* Cu4Al [P213], Cd substituting for Al, 1 in 8: HSE06 hybrid DFT DOS within ~0.4 eV of EF 0.235 states/eV per atom
* Ca2Au2Mg3ZnGa2 [C2]: DFT (PBEsol) DOS within ~0.4 eV of EF 0.402 states/eV per atom, Voigt–Reuss–Hill shear modulus 32.78 GPa, VRH Young's modulus 82.96 GPa, highest phonon frequency at q = 0 for the cell used in the calculation 334.0 cm-1, VRH Poisson's ratio 0.265, longitudinal wave velocity of the polycrystalline aggregate 4.100 km/s
* hafnium nickel silicide HfNi2Si2 [I4/mmm], substitutional Al on the Ni site, 1 out of 10: r2SCAN meta-GGA DOS within ~0.4 eV of EF 0.408 states/eV per atom
* TlCr3Se5 [P-1]: DFT (PBEsol) DOS within ~0.4 eV of EF 0.258 states/eV per atom, spin polarisation near the Fermi level 64.93 %, maximum site-projected spin moment 2.895 Bohr magnetons
* Co-Fe-Al compound Co2FeAl [Fm-3m], substitutional Zn on the Co site, 1 out of 16: r2SCAN meta-GGA DOS within ~0.4 eV of EF 0.302 states/eV per atom, spin polarisation near the Fermi level 11.75 %, maximum site-projected spin moment 3.016 Bohr magnetons
* scandium zirconium manganese arsenide Sc3Zr3MnAs2 [P31m], substitutional Ta on the Zr site, 1 out of 9: r²SCAN+rVV10+SOC DOS within ~0.4 eV of EF 0.973 states/eV per atom
* Nb-V-Ga compound NbV2Ga2 [C2/m], neutral missing Nb atom, 30 atoms per supercell: r2SCAN meta-GGA DOS within ~0.4 eV of EF 0.683 states/eV per atom
* NbIr [P4/mmm], Mo substituting for Ir, 1 in 16: r2SCAN meta-GGA DOS within ~0.4 eV of EF 0.762 states/eV per atom
* ordered HfTa1.5Nb1.5C4 [C2/m]: r2SCAN meta-GGA DOS within ~0.4 eV of EF 0.309 states/eV per atom
* Sr-Ir-Zn compound Sr2IrZn [R3m], substitutional Zr on the Sr site (site 1 of 2), 1 out of 14: r2SCAN meta-GGA DOS within ~0.4 eV of EF 0.593 states/eV per atom
* Pt-In compound Pt7In [Fm-3m], substitutional Ge on the In site, 1 out of 4: r²SCAN+SOC DOS within ~0.4 eV of EF 0.934 states/eV per atom
* Ti-Ta-Nb compound TiTa6Nb2 [P-3m1]: MS-B86bl DOS within ~0.4 eV of EF 1.379 states/eV per atom
* Pd-Au compound PdAu6 [P4/mmm], neutral Pd self-interstitial, 28 atoms per supercell: WC DOS within ~0.4 eV of EF 0.307 states/eV per atom
* τ-MnAl, substitutional Ga on the Al site, 1 out of 16: r²SCAN+rVV10 DOS within ~0.4 eV of EF 0.518 states/eV per atom, spin polarisation near the Fermi level -39.03 %, cell spin magnetic moment 41.99 Bohr magnetons, maximum site-projected spin moment 2.822 Bohr magnetons
* Ti-Mo-Al compound Ti2MoAl5 [P4/mmm], substitutional Hf on the Ti site (site 2 of 2), 1 out of 8: GAM DOS within ~0.4 eV of EF 0.736 states/eV per atom
* calcium platinum palladium boride CaPt3PdB [P6/mmm], substitutional Sr on the Ca site (18-fold site), 25% Sr-doped: vdW-DF3-opt1 DOS within ~0.4 eV of EF 0.469 states/eV per atom